{"compound": "nitrogen on the oxygen site near the interface of a-Al2O3 on a-InGaZnO4", "system": "2.6 Å into the amorphous Al2O3 from interface 2, at a site bonded to 2 Al", "method": "HSE06", "remark": "one site in one model; includes a wider rearrangement of the stack; not converged with the cell's size; an unsure charge correction; its depth differs with its charge; this method missed its lab check", "trap energy ET − EV for the +4/+1 transition, with respect to the a-Al2O3 valence band [eV]": 1.35, "thermodynamic transition level (+4/+1), energy below the conduction band minimum of amorphous Al2O3 [eV]": 4.09}
{"compound": "H/Si(100)-(2×1) at 1 ML coverage (one H on each dimerized Si)", "system": "band of the N-C stretch of CH2 bonded to C and N (mixed with the C-C stretch of CH3 bonded to C; the lower in wavenumber of 2 such; one mode per cell) at the reacting site after the step Si-H* + Hf(NEtMe)4 → Si-Hf(NEtMe)3* + HNEtMe, 1.2 nm² cell", "method": "PBEsol", "remark": "the product may have lower forms", "harmonic vibrational frequency [cm-1]": 862}
{"compound": "amorphous In-Zn mixed oxide with a molar In-to-Zn ratio of 2:1", "system": "O atom (neighbours In at 2.17 Å (which has 5 O), In at 2.18 Å (4 O), In at 2.26 Å (6 O), In at 2.30 Å (6 O); 3.77 Å from the defect) at an O vacancy (charge 0; the missing O was bonded to 2 In and 1 Zn; nearest metals In at 1.5 Å, In at 1.9 Å, Zn at 2.1 Å, Zn at 3.6 Å and In at 3.6 Å)", "method": "r2SCAN", "remark": "not checked against measurements; a learned potential made the glass; includes a lasting rearrangement of the glass; with the core hole its sign may differ", "initial-state chemical shift of the O 1s binding energy from its mean in the defect-free film [eV]": -0.08, "initial-state oxygen 1s core-electron binding energy minus that of the same atom without the defect [eV]": -0.20}
{"compound": "amorphous In-Zn mixed oxide with a molar In-to-Zn ratio of 1:3", "system": "O atom (bonded to 4 Zn; 3.26 Å from the defect) (the lower in shift of 2 such) at an O vacancy with one H 3.5 Å away (charge -1; as H on metal; the missing O was bonded to 1 In and 3 Zn; the metals nearest to the vacant site are Zn at 1.5 Å, Zn at 2.0 Å, Zn at 2.1 Å, In at 2.1 Å and In at 3.5 Å)", "method": "r2SCAN", "remark": "not checked against measurements; a learned potential made the glass; it may ionize in a larger cell; metals trap two of the electrons, and in HSE06 such forms are almost never as stable as charge +1; without the cell's charged background, about 0.2 eV higher per unit of positive charge; with the core hole its sign may differ", "initial-state chemical shift of the O 1s binding energy from its mean in the defect-free film [eV]": 0.02, "initial-state oxygen 1s core-electron binding energy minus that of the same atom without the defect [eV]": -0.15}
{"compound": "a Si vacancy with added 2 H near the interface of Si2N2O on Si(001)", "system": "3.5 Å into the Si from interface 1", "method": "HISS", "remark": "one site in one model; a broken-symmetry spin state; an unsure charge correction; not checked against measurements", "energy required to remove 2 H as free atoms, with the charge staying at +1 [eV]": 8.21, "binding energy relative to 2 atomic H (positive if bound), EF = 0 at the Si VBM [eV]": 8.21, "dissociation energy into 2 free H atoms, Fermi level at midgap of Si [eV]": 7.65}
{"compound": "3C-SiC", "space_group": "F-43m", "system": "Fe on Si's site, net spin 3 μB at charge +1 and 4 μB at charge 0", "method": "HSE06 + one-dimensional multiphonon theory", "remark": "from an extrapolated curve; such values missed their lab check badly, and real capture can be far faster", "direct multiphonon-emission cross section for valence-band hole capture at 300 K, q = 0 [cm²]": 1.6e-15, "direct multiphonon-emission cross section for valence-band hole capture at 150 K, q = 0 [cm²]": 2e-15, "direct multiphonon-emission cross section for valence-band hole capture at 450 K, q = 0 [cm²]": 1.5e-15, "Cp (300 K, direct multiphonon capture, defect charge q = 0 before capture) [cm³/s]": 1.4e-08, "thermal activation energy of σp near 300 K, hole capture by the defect in charge state 0 [eV]": 0.00}
{"compound": "a-In–Ga–Zn–O with cation ratio In:Ga:Zn = 1:3:2", "system": "Ga atom (neighbours O at 1.85, 1.87 and 1.87 Å; H at 1.61 Å; nearest metal Zn at 2.87 Å; 1.61 Å from the defect) at an O vacancy holding one H (charge +1; as H on metal; the missing O was bonded to 2 Ga and 2 Zn; nearest metals Zn at 1.7 Å, Ga at 1.9 Å, Ga at 2.3 Å, Zn at 2.4 Å and Ga at 3.4 Å)", "method": "r2SCAN", "remark": "such values missed their lab check; a learned potential made the glass", "C_Q (e²qQ/h) of ⁷¹Ga [MHz]": 13.9, "quadrupolar asymmetry": 0.39}
{"compound": "2H-WSe2", "system": "chlorine-on-selenium substitution, 2H polytype, at the measured lattice, charge +1, C3v symmetry, local vibrational mode: the only one", "method": "PBEsol", "remark": "may lie within the host's longitudinal optical band", "harmonic frequency [cm-1]": 313}
{"compound": "amorphous InGaZnO4 of low density (5.24 g/cm³)", "system": "O atom (bonded to 2 In and 1 Zn; 3.53 Å from the defect) at an O vacancy with one H 2.6 Å away (charge -1; as H on metal; the missing O was bonded to 2 In and 2 Zn; the metals nearest to the vacant site are In at 1.6 Å, In at 2.0 Å, Zn at 2.2 Å, Zn at 2.3 Å and Ga at 3.4 Å)", "method": "r2SCAN", "remark": "not checked against measurements; a learned potential made the glass; metals trap two of the electrons, and in HSE06 such forms are almost never as stable as charge +1; without the cell's charged background, about 0.2 eV higher per unit of positive charge; with the core hole its sign may differ", "initial-state chemical shift of the O 1s binding energy from its mean in the defect-free film [eV]": -0.47, "initial-state oxygen 1s core-electron binding energy minus that of the same atom without the defect [eV]": 0.03}
{"compound": "wurtzite AlN", "space_group": "P63mc", "system": "B on Al's site next to C on N's site, charge +2, Cs symmetry", "method": "RPBE at r²SCAN's lattice", "average distance between the defect B atom and 2 neighboring N atoms [Å]": 1.508, "d(C–B) at the defect [Å]": 1.545}
{"compound": "Mn3 cluster adsorbed on monolayer WS2", "system": "lowest form found, unreacted with the surface", "method": "PBEsol", "remark": "the same calculation in r2SCAN+rVV10 missed its lab check; its magnetic state differs between methods", "Eb = [n E_adatom/slab − E_cluster/slab − (n − 1) E_slab]/n [eV]": 0.79}
{"compound": "isolated Ag adatom at a close-packed step edge of Pt(100)", "method": "r²SCAN+rVV10", "remark": "the program warned about an electronic state", "E_step − E_terrace (adatom at the lower step edge) [eV]": -0.198}
{"compound": "EtOH adsorbed on Ge(100)-(2×1), with one SH and one H on each dimer, and every SH on the same side of the row", "system": "coverage 0.78 per nm², intact", "method": "RPBE-D3//r²SCAN+rVV10", "remark": "not checked against measurements", "adsorption energy (negative if bound) [eV]": -0.47}
{"compound": "isolated slab with 6 metal-atom layers built from bulk P21/c Hf0.5Zr0.5O2 in the (111) orientation", "system": "Hf and Zr in alternate planes, bare, doped with 2 N for O and 1 O vacancy per 49 Å² cell, dopants in the outermost cation layer", "method": "PBEsol on r²SCAN+rVV10 geometries", "remark": "not checked against measurements", "reaction energy for N doping by NH3 with H2O given off [eV per N]": 2.416, "ΔE_vac(doped) − ΔE_vac(undoped) with ΔE_vac taken as dopant-side face minus far face [eV]": -0.72}
{"compound": "ZnEt2 adsorbed on β-Si3N4(0001) with 6.0 Cl and 6.0 NH per nm²", "system": "coverage 0.67 per nm², intact", "method": "r²SCAN+rVV10", "remark": "at best metastable, as a reacted form is lower in r2SCAN+rVV10", "closest nonbonded contact between adsorbate Zn and surface Cl [Å]": 3.24}
{"compound": "rutile (TiO2)", "system": "cobalt-on-titanium substitution, charge 0, spin 1/2, about C1 symmetry, nucleus: O with 2 Ti at 1.87 to 2.07 Å and 1 Co at 1.89 Å, 1.89 Å from the atom with the most spin", "method": "PBEsol on HSE06 geometries", "remark": "a lower, rearranged state exists", "¹⁷O Fermi contact term [MHz]": -2.26, "¹⁷O anisotropic HFCC A_aniso (A∥ = A_iso + 2A_aniso) [MHz]": 4.78, "¹⁷O quadrupole coupling constant [MHz]": -4.98, "site spin magnetisation (Voronoi-cell integration) [electrons]": 0.029}
{"compound": "gas-phase formation of SnCl2I2 and HCl from SnCl3I and HI by protonolysis", "method": "ωB97M-V//ωB97X-D3(BJ)", "remark": "this method missed its lab check on activation energies", "enthalpy of activation at 298 K (singlet pathway, from separated reactants) [kJ mol⁻¹]": 79.6}
{"compound": "V atom occupying an W site in amorphous W50Si20N30", "system": "mean over sites", "method": "PBEsol on r²SCAN geometries", "remark": "not checked against measurements; a learned potential made the glass; other atoms move most in some hops; sites were chosen for an easy hop of the host's atom", "migration barrier into a neighboring W vacancy [eV]": 1.38}
{"compound": "thermal ALD of RuAl on Al/Ru-terminated RuAl(110) from Ru(chd)(CO)3, then Al(C2H5)3", "system": "doses: 10 Pa for 2 s then 100 Pa for 10 s, with 5 s purges, chd: 1,3-cyclohexadiene", "method": "a mean-field microkinetic model on r²SCAN+rVV10//rev-vdW-DF2 (worse than guessing on published processes)", "remark": "this model missed its lab check; growth from the precursor alone may be false; the model has no sink for the precursor's carbon, so any that stays limits growth; the slab's lower magnetic state isn't used; no growth of RuAl, with solid Al2O3 favoured; that may be false, as this functional puts deposition too far uphill", "net per-cycle Al growth at 100 °C [atoms/nm²]": 0.019, "net per-cycle Ru growth at 100 °C [atoms/nm²]": 0.00}
{"compound": "amorphous In-Zn oxide (In:Zn = 1:5)", "system": "Zn atom (bonded to 4 O at 1.96 to 2.06 Å) (the lower in coupling of 2 such), defect-free, quenched sample 4", "method": "HSE06 on r²SCAN geometries", "remark": "such values missed their lab check; a learned potential made the glass", "⁶⁷Zn quadrupole coupling constant (C_Q) [MHz]": 34.5}
{"compound": "clean C54 TiSi2(001) surface", "system": "surface Ti atom (bonded to 7 Si, and to N of the adsorbate; 0.1 Å above the adsorbate-free surface's top heavy atom; one of 2 alike) beside intact adsorbed Zr(NMe2)4, coverage 0.64 per nm²", "method": "r²SCAN ΔSCF on r²SCAN+rVV10 geometries", "remark": "its lab check passed, but had no case like this; the thin slab distorts; the surface is metastable, as it has a lower form; its calibration, in a metal, may not carry over; a bond of the surface opens", "binding energy of the Ti 2p3/2 photoemission line (zero at the Fermi level, calibrated using one measured line) [eV]": 454.07}
{"compound": "reaction W(CH3)6(g) + (CH3)2NNH2(g) → W(s) + CH3NCH2(g) + HCN(g) + 5 CH4(g)", "method": "r²SCAN+rVV10//rev-vdW-DF2", "remark": "this method missed its lab check, putting depositions too far uphill", "reaction energy (electronic) [eV]": -4.17, "reaction free energy at 200 °C with each gas at 1 bar [eV]": -7.67, "reaction free energy at 300 °C with each gas at 1 bar [eV]": -8.34, "reaction free energy at 400 °C with each gas at 1 bar [eV]": -9.00}
{"compound": "amorphous In-Ga oxide (In:Ga = 1:5)", "system": "Ga atom (bonded to 4 O; 3.87 Å from the defect) (the higher in coupling of 2 such) at an O vacancy (charge +2; the missing O was bonded to 3 Ga; nearest metals Ga at 1.8 Å, Ga at 1.9 Å, Ga at 3.3 Å, Ga at 3.5 Å and Ga at 3.6 Å)", "method": "HSE06 on r²SCAN geometries", "remark": "such values missed their lab check; a learned potential made the glass; includes a lasting rearrangement of the glass", "C_Q (e²qQ/h) of ⁷¹Ga [MHz]": -9.2}
{"compound": "isolated Mn adatom on Cu(110) under 1.5% biaxial compressive strain", "method": "transition-state theory on RPBE with r²SCAN+rVV10's prefactor", "remark": "not checked against measurements", "surface-diffusion hop rate per path, lowest-barrier direction, 25 °C [s⁻¹]": 6.4e+09, "surface-diffusion hop rate per path, lowest-barrier direction, 100 °C [s⁻¹]": 2e+10, "surface-diffusion hop rate per path, lowest-barrier direction, 250 °C [s⁻¹]": 7.5e+10}
{"compound": "polar orthorhombic (Pca21) HfO2 with C on 1.56% of the anion sites and compensating vacancies on 1.56% of the O sites", "system": "stress-free, Hf32CO62 cell, uniform polarization reversal through the tetragonal structure", "method": "r²SCAN+rVV10", "remark": "this method missed its lab check; real films switch at far lower fields", "ideal coercive field from the steepest point of the switching energy profile, forward [MV/cm]": 13.4, "theoretical intrinsic coercivity from the steepest slope of the polarization-reversal path, backward [MV/cm]": 13.1}
{"compound": "Ta2Si", "space_group": "I4/mcm", "system": "free-standing 0.98 nm diameter [001] nanowire, 24 atoms per repeat, as Ta16Si8", "method": "r2SCAN", "remark": "partly reconstructed from the ideal cut; magnetic here, unlike the bulk, perhaps spuriously; functionals differ widely on its moments", "maximum atomic magnetic moment [μ_B]": 0.41, "minimum atomic magnetic moment m_min (negative when opposite to the largest moment) [μ_B]": -0.03, "Σμ_i over all atoms in the 24-atom cell [μ_B]": 1.28}
{"compound": "zinc blende InP", "space_group": "F-43m", "system": "phosphorus monovacancy next to a silicon-on-indium substitution, charge +1, Cs symmetry, local vibrational mode: the 2nd highest of 5", "method": "HSE06 at r²SCAN's lattice", "vibrational wavenumber in the harmonic approximation using a cell with 64 sites and a single k point [cm-1]": 440}
{"compound": "O2 adsorbed on hydroxylated tetragonal SrTiO3(001), SrO-ended, with 3.3 OH that bridge two Sr and 3.3 lattice OH per nm²", "system": "coverage 0.83 per nm², intact", "method": "HSE06-D3//r²SCAN+rVV10", "remark": "not checked against measurements; the real surface's reconstruction is left out; the surface is metastable, as it has a lower form", "adsorption energy (negative if bound) [eV]": -0.16}
{"compound": "hydroxylated (101) face of α-cristobalite SiO2 with 4.9 OH nm⁻² present as single silanols", "system": "loss peak (mostly the bend of OH bonded to Hf and Si) in the infrared difference spectrum (after less before, reacting groups only, field normal to the surface, 20 cm-1 line width) of the step O-HfI3* + H → O-HfI2* + HI (earlier: HfI4 binds at O-H and loses I as HI), 1.6 nm² cell", "method": "r²SCAN+rVV10", "remark": "such values missed their lab check in r2SCAN+rVV10; the product may have lower forms", "harmonic vibrational frequency [cm-1]": 1153}
{"compound": "zinc blende GaAs", "space_group": "F-43m", "system": "silicon-on-gallium substitution next to an oxygen-on-arsenic substitution, charge -1, spin 1/2, about Cs symmetry, nucleus: As with 4 Ga at 2.44 to 2.68 Å, 2.68 Å from the atom with the most spin, mean of 2 alike", "method": "r²SCAN on HSE06 geometries", "remark": "this charge is never the stable one", "quadrupole coupling constant e²qQ/h of ⁷⁵As [MHz]": -26.8, "site spin magnetisation (Voronoi-cell integration) [electrons]": 0.053}
{"compound": "Si-O hydrolysis step in acidic wet etching of SiO2 (modeled by the Si(OSiH3)F2-OSiH3 cluster) with aqueous H3O⁺", "system": "6 further explicit waters, etchant at 1 mol/L, associative path", "method": "ωB97M-V/SMD//B3LYP-D4", "remark": "this method missed its lab check; probably too high, as the hydronium must stay beside the bond", "ΔEel(separated reactants → reactant complex) [kJ mol⁻¹]": -32.2, "TS1 electronic energy relative to the free reactants (Si-O bond forms) [kJ mol⁻¹]": -20.8, "relative electronic energy of the first intermediate (adduct, separated reactants = 0) [kJ mol⁻¹]": -32.1, "ΔE(TS2, H transfer) relative to separated reactants [kJ mol⁻¹]": -25.6, "electronic energy ΔE of intermediate 2 (adduct) referenced to the free reactants [kJ mol⁻¹]": -36.0, "E_elec(TS3, H transfer) − ΣE_elec(isolated reactants) [kJ mol⁻¹]": -16.0}
{"compound": "PtAl2", "space_group": "Fm-3m", "system": "lanthanum-on-aluminum substitution, rich limits set by the pure elements or spontaneous vacancies, ignoring other compounds", "method": "RPBE on r²SCAN geometries", "remark": "not checked against measurements; may not be converged with the cell's size", "dissolution energy of La from bulk La (Pt-rich) [eV]": 0.00, "dissolution energy of La from bulk La (Al-rich) [eV]": 1.32}